sinoite (disilicon dinitride oxide), B atom occupying a Si lattice site (B(Si)), charge 0, spin 1/2, about C1 symmetry, nucleus: N with 1 B at 1.56 Å and 2 Si at 1.72 Å, 2.6 Å from the atom with the most spin
functional: HSE06
¹⁴N isotropic hyperfine coupling constant: 1.40 MHz
dipolar hyperfine coupling T of ¹⁴N (A∥ = A_iso + 2T): 2.58 MHz
e²Qq/h (¹⁴N): -2.06 MHz
η: 0.24
site spin magnetisation (Voronoi-cell integration): 0.046 electrons
s-projected spin magnetization within the atom's PAW sphere: 0.001 electrons

GaN (gallium mononitride), Al atom occupying a Ga lattice site paired with a vacant Ga site (Al(Ga)–Va(Ga)), charge 0, spin 3/2, about Cs symmetry, nucleus: N with 3 Ga at 1.91 to 1.92 Å, 3.49 Å from the atom with the most spin
functional: DD-PBE0 on HSE06 geometries
¹⁴N isotropic hyperfine coupling constant: 11.5 MHz
dipolar hyperfine coupling T of ¹⁴N (A∥ = A_iso + 2T): 10.3 MHz
e²Qq/h (¹⁴N): 2.91 MHz
site spin magnetisation (Voronoi-cell integration): 0.667 electrons

β-trisilicon tetranitride (P6_3/m), B atom occupying a Si lattice site (B(Si)), charge 0, spin 1/2, about Cs symmetry, nucleus: N with 1 B at 1.58 Å and 2 Si at 1.73 Å, 2.64 Å from the atom with the most spin, mean of 2 alike
functional: PBEsol on HSE06 geometries
¹⁴N isotropic hyperfine coupling constant: 1.44 MHz
dipolar hyperfine coupling T of ¹⁴N (A∥ = A_iso + 2T): 1.69 MHz
e²Qq/h (¹⁴N): -2.30 MHz
site spin magnetisation (Voronoi-cell integration): 0.030 electrons

AlN (aluminium nitride), interstitial C (C(i)), charge +3, spin 1/2, about C3v symmetry, nucleus: N with 4 Al at 1.85 to 1.92 Å, 4.54 Å from the atom with the most spin, mean of 3 alike
functional: PBEsol on HSE06 geometries
remark: this charge is never the stable one; a lower, rearranged state exists
¹⁴N isotropic hyperfine coupling constant: 2.73 MHz
dipolar hyperfine coupling T of ¹⁴N (A∥ = A_iso + 2T): 0.49 MHz
e²Qq/h (¹⁴N): 0.41 MHz
site spin magnetisation (Voronoi-cell integration): 0.010 electrons